Relaxed structures from a DFT study of BeTe (F-43m); in tension along [100]

They can include metastable forms, forms that only their symmetry keeps from distorting, and reference structures, such as a clean host or a free molecule. Many lattices were held, and may come from another functional.

The crystal (BeTe), relaxed in r2SCAN with its tensile strain held at 1% and its other strains free:
{"group": "I-4m2", "cell": {"a": 3.993, "c": 5.719}, "sites": [["Be", "2a", 0, 0, 0], ["Te", "2d", 0, 0.5, 0.75]]}

The crystal (BeTe), relaxed in r2SCAN with its tensile strain held at 2.5% and its other strains free:
{"group": "I-4m2", "cell": {"a": 3.978, "c": 5.804}, "sites": [["Be", "2a", 0, 0, 0], ["Te", "2d", 0, 0.5, 0.75]]}

The crystal (BeTe), relaxed in r2SCAN with its tensile strain held at 5% and its other strains free:
{"group": "I-4m2", "cell": {"a": 3.955, "c": 5.946}, "sites": [["Be", "2a", 0, 0, 0], ["Te", "2d", 0, 0.5, 0.75]]}

The crystal (BeTe), relaxed in r2SCAN with its tensile strain held at 7.5% and its other strains free:
{"group": "I-4m2", "cell": {"a": 3.935, "c": 6.087}, "sites": [["Be", "2a", 0, 0, 0], ["Te", "2d", 0, 0.5, 0.75]]}

The crystal (BeTe), relaxed in r2SCAN with its tensile strain held at 10% and its other strains free:
{"group": "I-4m2", "cell": {"a": 3.918, "c": 6.229}, "sites": [["Be", "2a", 0, 0, 0], ["Te", "2d", 0, 0.5, 0.75]]}

The crystal (BeTe), relaxed in r2SCAN with its tensile strain held at 12.5% and its other strains free:
{"group": "I-4m2", "cell": {"a": 3.904, "c": 6.371}, "sites": [["Be", "2a", 0, 0, 0], ["Te", "2d", 0, 0.5, 0.75]]}

The crystal (BeTe), relaxed in r2SCAN with its tensile strain held at 15% and its other strains free:
{"group": "I-4m2", "cell": {"a": 3.892, "c": 6.512}, "sites": [["Be", "2a", 0, 0, 0], ["Te", "2d", 0, 0.5, 0.75]]}

The crystal (BeTe), relaxed in r2SCAN with its tensile strain held at 17.5% and its other strains free:
{"group": "I-4m2", "cell": {"a": 3.882, "c": 6.654}, "sites": [["Be", "2a", 0, 0, 0], ["Te", "2d", 0, 0.5, 0.75]]}

The crystal (BeTe), relaxed in r2SCAN with its tensile strain held at 20% and its other strains free:
{"group": "I-4m2", "cell": {"a": 3.874, "c": 6.795}, "sites": [["Be", "2a", 0, 0, 0], ["Te", "2d", 0, 0.5, 0.75]]}

The crystal (BeTe), relaxed in r2SCAN with its tensile strain held at 22.5% and its other strains free:
{"group": "I-4m2", "cell": {"a": 3.868, "c": 6.937}, "sites": [["Be", "2a", 0, 0, 0], ["Te", "2d", 0, 0.5, 0.75]]}

The crystal (BeTe), relaxed in r2SCAN with its tensile strain held at 25% and its other strains free:
{"group": "I-4m2", "cell": {"a": 3.864, "c": 7.078}, "sites": [["Be", "2a", 0, 0, 0], ["Te", "2d", 0, 0.5, 0.75]]}

The crystal (BeTe), relaxed in r2SCAN with its tensile strain held at 27.5% and its other strains free:
{"group": "I-4m2", "cell": {"a": 3.862, "c": 7.22}, "sites": [["Be", "2a", 0, 0, 0], ["Te", "2d", 0, 0.5, 0.75]]}

The crystal (BeTe), relaxed in r2SCAN with its tensile strain held at 30% and its other strains free:
{"group": "I-4m2", "cell": {"a": 3.859, "c": 7.362}, "sites": [["Be", "2a", 0, 0, 0], ["Te", "2d", 0, 0.5, 0.75]]}

The crystal (BeTe), relaxed in r2SCAN with its tensile strain held at 32.5% and its other strains free:
{"group": "I-4m2", "cell": {"a": 3.86, "c": 7.503}, "sites": [["Be", "2a", 0, 0, 0], ["Te", "2d", 0, 0.5, 0.75]]}

The crystal (BeTe), relaxed in r2SCAN with its tensile strain held at 35% and its other strains free:
{"group": "I-4m2", "cell": {"a": 3.862, "c": 7.645}, "sites": [["Be", "2a", 0, 0, 0], ["Te", "2d", 0, 0.5, 0.75]]}

The crystal (BeTe), relaxed in r2SCAN with its tensile strain held at 37.5% and its other strains free:
{"group": "I-4m2", "cell": {"a": 3.866, "c": 7.786}, "sites": [["Be", "2a", 0, 0, 0], ["Te", "2d", 0, 0.5, 0.75]]}

The crystal (BeTe), relaxed in r2SCAN with its tensile strain held at 40% and its other strains free:
{"group": "I-4m2", "cell": {"a": 3.871, "c": 7.928}, "sites": [["Be", "2a", 0, 0, 0], ["Te", "2d", 0, 0.5, 0.75]]}

The crystal (BeTe), relaxed in r2SCAN with its tensile strain held at 42.5% and its other strains free:
{"group": "I-4m2", "cell": {"a": 3.875, "c": 8.069}, "sites": [["Be", "2a", 0, 0, 0], ["Te", "2d", 0, 0.5, 0.75]]}

The crystal (BeTe), relaxed in r2SCAN with its tensile strain held at 45% and its other strains free:
{"group": "I-4m2", "cell": {"a": 3.878, "c": 8.211}, "sites": [["Be", "2a", 0, 0, 0], ["Te", "2d", 0, 0.5, 0.75]]}

The crystal (BeTe), relaxed in r2SCAN with its tensile strain held at 50% and its other strains free:
{"group": "I-4m2", "cell": {"a": 3.876, "c": 8.494}, "sites": [["Be", "2a", 0, 0, 0], ["Te", "2d", 0, 0.5, 0.75]]}

The crystal (BeTe), relaxed in r2SCAN with its tensile strain held at 52.5% and its other strains free:
{"group": "I-4m2", "cell": {"a": 3.856, "c": 8.636}, "sites": [["Be", "2a", 0, 0, 0], ["Te", "2d", 0, 0.5, 0.75]]}

The crystal (BeTe), relaxed in r2SCAN with its tensile strain held at 47.5% and its other strains free:
{"group": "I-4m2", "cell": {"a": 3.876, "c": 8.353}, "sites": [["Be", "2a", 0, 0, 0], ["Te", "2d", 0, 0.5, 0.75]]}

The crystal (BeTe), relaxed in PBEsol with its tensile strain held at 1% and its other strains free:
{"group": "I-4m2", "cell": {"a": 3.957, "c": 5.669}, "sites": [["Be", "2a", 0, 0, 0], ["Te", "2d", 0, 0.5, 0.75]]}

The crystal (BeTe), relaxed in PBEsol with its tensile strain held at 2.5% and its other strains free:
{"group": "I-4m2", "cell": {"a": 3.942, "c": 5.753}, "sites": [["Be", "2a", 0, 0, 0], ["Te", "2d", 0, 0.5, 0.75]]}

The crystal (BeTe), relaxed in PBEsol with its tensile strain held at 5% and its other strains free:
{"group": "I-4m2", "cell": {"a": 3.918, "c": 5.893}, "sites": [["Be", "2a", 0, 0, 0], ["Te", "2d", 0, 0.5, 0.75]]}

The crystal (BeTe), relaxed in PBEsol with its tensile strain held at 7.5% and its other strains free:
{"group": "I-4m2", "cell": {"a": 3.897, "c": 6.033}, "sites": [["Be", "2a", 0, 0, 0], ["Te", "2d", 0, 0.5, 0.75]]}

The crystal (BeTe), relaxed in PBEsol with its tensile strain held at 10% and its other strains free:
{"group": "I-4m2", "cell": {"a": 3.879, "c": 6.174}, "sites": [["Be", "2a", 0, 0, 0], ["Te", "2d", 0, 0.5, 0.75]]}

The crystal (BeTe), relaxed in PBEsol with its tensile strain held at 12.5% and its other strains free:
{"group": "I-4m2", "cell": {"a": 3.863, "c": 6.314}, "sites": [["Be", "2a", 0, 0, 0], ["Te", "2d", 0, 0.5, 0.75]]}

The crystal (BeTe), relaxed in PBEsol with its tensile strain held at 15% and its other strains free:
{"group": "I-4m2", "cell": {"a": 3.85, "c": 6.454}, "sites": [["Be", "2a", 0, 0, 0], ["Te", "2d", 0, 0.5, 0.75]]}

The crystal (BeTe), relaxed in PBEsol with its tensile strain held at 17.5% and its other strains free:
{"group": "I-4m2", "cell": {"a": 3.839, "c": 6.595}, "sites": [["Be", "2a", 0, 0, 0], ["Te", "2d", 0, 0.5, 0.75]]}

The crystal (BeTe), relaxed in PBEsol with its tensile strain held at 20% and its other strains free:
{"group": "I-4m2", "cell": {"a": 3.83, "c": 6.735}, "sites": [["Be", "2a", 0, 0, 0], ["Te", "2d", 0, 0.5, 0.75]]}

The crystal (BeTe), relaxed in PBEsol with its tensile strain held at 22.5% and its other strains free:
{"group": "I-4m2", "cell": {"a": 3.823, "c": 6.875}, "sites": [["Be", "2a", 0, 0, 0], ["Te", "2d", 0, 0.5, 0.75]]}

The crystal (BeTe), relaxed in PBEsol with its tensile strain held at 25% and its other strains free:
{"group": "I-4m2", "cell": {"a": 3.817, "c": 7.016}, "sites": [["Be", "2a", 0, 0, 0], ["Te", "2d", 0, 0.5, 0.75]]}

The crystal (BeTe), relaxed in PBEsol with its tensile strain held at 27.5% and its other strains free:
{"group": "I-4m2", "cell": {"a": 3.813, "c": 7.156}, "sites": [["Be", "2a", 0, 0, 0], ["Te", "2d", 0, 0.5, 0.75]]}

The crystal (BeTe), relaxed in PBEsol with its tensile strain held at 30% and its other strains free:
{"group": "I-4m2", "cell": {"a": 3.811, "c": 7.296}, "sites": [["Be", "2a", 0, 0, 0], ["Te", "2d", 0, 0.5, 0.75]]}

The crystal (BeTe), relaxed in PBEsol with its tensile strain held at 32.5% and its other strains free:
{"group": "I-4m2", "cell": {"a": 3.809, "c": 7.436}, "sites": [["Be", "2a", 0, 0, 0], ["Te", "2d", 0, 0.5, 0.75]]}

The crystal (BeTe), relaxed in PBEsol with its tensile strain held at 35% and its other strains free:
{"group": "I-4m2", "cell": {"a": 3.809, "c": 7.577}, "sites": [["Be", "2a", 0, 0, 0], ["Te", "2d", 0, 0.5, 0.75]]}

The crystal (BeTe), relaxed in PBEsol with its tensile strain held at 37.5% and its other strains free:
{"group": "I-4m2", "cell": {"a": 3.809, "c": 7.717}, "sites": [["Be", "2a", 0, 0, 0], ["Te", "2d", 0, 0.5, 0.75]]}

The crystal (BeTe), relaxed in PBEsol with its tensile strain held at 40% and its other strains free:
{"group": "I-4m2", "cell": {"a": 3.808, "c": 7.857}, "sites": [["Be", "2a", 0, 0, 0], ["Te", "2d", 0, 0.5, 0.75]]}

The crystal (BeTe), relaxed in PBEsol with its tensile strain held at 42.5% and its other strains free:
{"group": "I-4m2", "cell": {"a": 3.804, "c": 7.998}, "sites": [["Be", "2a", 0, 0, 0], ["Te", "2d", 0, 0.5, 0.75]]}

The crystal (BeTe), relaxed in PBEsol with its tensile strain held at 47.5% and its other strains free:
{"group": "I-4m2", "cell": {"a": 3.745, "c": 8.278}, "sites": [["Be", "2a", 0, 0, 0], ["Te", "2d", 0, 0.5, 0.75]]}

The crystal (BeTe), relaxed in PBEsol with its tensile strain held at 50% and its other strains free:
{"group": "I-4m2", "cell": {"a": 3.636, "c": 8.419}, "sites": [["Be", "2a", 0, 0, 0], ["Te", "2d", 0, 0.5, 0.75]]}

The crystal (BeTe), relaxed in PBEsol with its tensile strain held at 45% and its other strains free:
{"group": "I-4m2", "cell": {"a": 3.778, "c": 8.138}, "sites": [["Be", "2a", 0, 0, 0], ["Te", "2d", 0, 0.5, 0.75]]}

The crystal (BeTe), relaxed in RPBE with its tensile strain held at 1% and its other strains free:
{"group": "I-4m2", "cell": {"a": 4.033, "c": 5.777}, "sites": [["Be", "2a", 0, 0, 0], ["Te", "2d", 0, 0.5, 0.75]]}

The crystal (BeTe), relaxed in RPBE with its tensile strain held at 2.5% and its other strains free:
{"group": "I-4m2", "cell": {"a": 4.019, "c": 5.863}, "sites": [["Be", "2a", 0, 0, 0], ["Te", "2d", 0, 0.5, 0.75]]}

The crystal (BeTe), relaxed in RPBE with its tensile strain held at 5% and its other strains free:
{"group": "I-4m2", "cell": {"a": 3.997, "c": 6.006}, "sites": [["Be", "2a", 0, 0, 0], ["Te", "2d", 0, 0.5, 0.75]]}

The crystal (BeTe), relaxed in RPBE with its tensile strain held at 7.5% and its other strains free:
{"group": "I-4m2", "cell": {"a": 3.978, "c": 6.149}, "sites": [["Be", "2a", 0, 0, 0], ["Te", "2d", 0, 0.5, 0.75]]}

The crystal (BeTe), relaxed in RPBE with its tensile strain held at 10% and its other strains free:
{"group": "I-4m2", "cell": {"a": 3.962, "c": 6.292}, "sites": [["Be", "2a", 0, 0, 0], ["Te", "2d", 0, 0.5, 0.75]]}

The crystal (BeTe), relaxed in RPBE with its tensile strain held at 12.5% and its other strains free:
{"group": "I-4m2", "cell": {"a": 3.948, "c": 6.435}, "sites": [["Be", "2a", 0, 0, 0], ["Te", "2d", 0, 0.5, 0.75]]}

The crystal (BeTe), relaxed in RPBE with its tensile strain held at 15% and its other strains free:
{"group": "I-4m2", "cell": {"a": 3.936, "c": 6.578}, "sites": [["Be", "2a", 0, 0, 0], ["Te", "2d", 0, 0.5, 0.75]]}

The crystal (BeTe), relaxed in RPBE with its tensile strain held at 17.5% and its other strains free:
{"group": "I-4m2", "cell": {"a": 3.927, "c": 6.721}, "sites": [["Be", "2a", 0, 0, 0], ["Te", "2d", 0, 0.5, 0.75]]}

The crystal (BeTe), relaxed in RPBE with its tensile strain held at 20% and its other strains free:
{"group": "I-4m2", "cell": {"a": 3.92, "c": 6.864}, "sites": [["Be", "2a", 0, 0, 0], ["Te", "2d", 0, 0.5, 0.75]]}

The crystal (BeTe), relaxed in RPBE with its tensile strain held at 22.5% and its other strains free:
{"group": "I-4m2", "cell": {"a": 3.915, "c": 7.007}, "sites": [["Be", "2a", 0, 0, 0], ["Te", "2d", 0, 0.5, 0.75]]}

The crystal (BeTe), relaxed in RPBE with its tensile strain held at 25% and its other strains free:
{"group": "I-4m2", "cell": {"a": 3.912, "c": 7.149}, "sites": [["Be", "2a", 0, 0, 0], ["Te", "2d", 0, 0.5, 0.75]]}

The crystal (BeTe), relaxed in RPBE with its tensile strain held at 27.5% and its other strains free:
{"group": "I-4m2", "cell": {"a": 3.908, "c": 7.292}, "sites": [["Be", "2a", 0, 0, 0], ["Te", "2d", 0, 0.5, 0.75]]}

The crystal (BeTe), relaxed in RPBE with its tensile strain held at 30% and its other strains free:
{"group": "I-4m2", "cell": {"a": 3.908, "c": 7.435}, "sites": [["Be", "2a", 0, 0, 0], ["Te", "2d", 0, 0.5, 0.75]]}

The crystal (BeTe), relaxed in RPBE with its tensile strain held at 32.5% and its other strains free:
{"group": "I-4m2", "cell": {"a": 3.91, "c": 7.578}, "sites": [["Be", "2a", 0, 0, 0], ["Te", "2d", 0, 0.5, 0.75]]}

The crystal (BeTe), relaxed in RPBE with its tensile strain held at 35% and its other strains free:
{"group": "I-4m2", "cell": {"a": 3.912, "c": 7.721}, "sites": [["Be", "2a", 0, 0, 0], ["Te", "2d", 0, 0.5, 0.75]]}

The crystal (BeTe), relaxed in RPBE with its tensile strain held at 37.5% and its other strains free:
{"group": "I-4m2", "cell": {"a": 3.917, "c": 7.864}, "sites": [["Be", "2a", 0, 0, 0], ["Te", "2d", 0, 0.5, 0.75]]}

The crystal (BeTe), relaxed in RPBE with its tensile strain held at 40% and its other strains free:
{"group": "I-4m2", "cell": {"a": 3.921, "c": 8.007}, "sites": [["Be", "2a", 0, 0, 0], ["Te", "2d", 0, 0.5, 0.75]]}

The crystal (BeTe), relaxed in RPBE with its tensile strain held at 42.5% and its other strains free:
{"group": "I-4m2", "cell": {"a": 3.923, "c": 8.15}, "sites": [["Be", "2a", 0, 0, 0], ["Te", "2d", 0, 0.5, 0.75]]}

The crystal (BeTe), relaxed in RPBE with its tensile strain held at 47.5% and its other strains free:
{"group": "I-4m2", "cell": {"a": 3.923, "c": 8.436}, "sites": [["Be", "2a", 0, 0, 0], ["Te", "2d", 0, 0.5, 0.75]]}

The crystal (BeTe), relaxed in RPBE with its tensile strain held at 50% and its other strains free:
{"group": "I-4m2", "cell": {"a": 3.906, "c": 8.579}, "sites": [["Be", "2a", 0, 0, 0], ["Te", "2d", 0, 0.5, 0.75]]}

The crystal (BeTe), relaxed in RPBE with its tensile strain held at 52.5% and its other strains free:
{"group": "I-4m2", "cell": {"a": 3.878, "c": 8.722}, "sites": [["Be", "2a", 0, 0, 0], ["Te", "2d", 0, 0.5, 0.75]]}

The crystal (BeTe), relaxed in RPBE with its tensile strain held at 45% and its other strains free:
{"group": "I-4m2", "cell": {"a": 3.922, "c": 8.293}, "sites": [["Be", "2a", 0, 0, 0], ["Te", "2d", 0, 0.5, 0.75]]}
